intermediate complex in the ligand exchange WF6 + AlH(CH3)2 → WHF5 + Al(CH3)2F in the gas phase, spin singlet, original and newly formed bonds coexisting / ωB97X-D3(BJ) / Al–F distance (bond formed in the reaction) 1.79 Å / Mayer bond index of the Al-F bond that the reaction creates 0.63
transition state for the gas-phase ligand-exchange reaction SiF4 + AlH(CH3)2 → SiHF3 + Al(CH3)2F, step 1 of 2 on the singlet surface / ωB97X-D3(BJ) / Al–F distance (bond formed in the reaction) 2.18 Å / Mayer bond index of the Al-F bond that the reaction creates 0.19
intermediate of the gas-phase ligand exchange TiF4 + Al(N(CH3)2)3 → Ti(N(CH3)2)F3 + Al(N(CH3)2)2F, spin singlet, original and newly formed bonds coexisting / ωB97X-D3(BJ) / Al–F distance (bond formed in the reaction) 1.78 Å / Mayer bond index of the Al-F bond that the reaction creates 0.72
an intermediate of the gas-phase ligand exchange AlF3 + Al(C2H5)3 → Al(C2H5)F2 + Al(C2H5)2F, singlet, with both the old and the new bonds / ωB97X-D3(BJ) / Al–F distance (bond formed in the reaction) 1.84 Å / Mayer bond index of the Al-F bond that the reaction creates 0.53
intermediate complex in the ligand exchange NbF5 + AlCl3 → NbClF4 + AlCl2F in the gas phase, spin singlet, original and newly formed bonds coexisting / ωB97X-D3(BJ) / Al–F distance (bond formed in the reaction) 1.78 Å / Mayer bond index of the Al-F bond that the reaction creates 0.64
encounter complex for gas-phase conversion of TaF5 and AlH(CH3)2 into TaHF4 and Al(CH3)2F by ligand exchange, singlet state / ωB97X-D3(BJ) / Al–F distance (bond formed in the reaction) 1.81 Å / Mayer bond index of the Al-F bond that the reaction creates 0.57
post-reaction complex of the ligand exchange TaF5 + Al(CH3)3 → Ta(CH3)F4 + Al(CH3)2F in the gas phase, singlet state / ωB97X-D3(BJ) / Al–F distance (bond formed in the reaction) 1.84 Å / Mayer bond index of the Al-F bond that the reaction creates 0.54
post-reaction complex of the ligand exchange TaF5 + Al(C2H5)3 → Ta(C2H5)F4 + Al(C2H5)2F in the gas phase, singlet state / ωB97X-D3(BJ) / Al–F distance (bond formed in the reaction) 1.84 Å / Mayer bond index of the Al-F bond that the reaction creates 0.54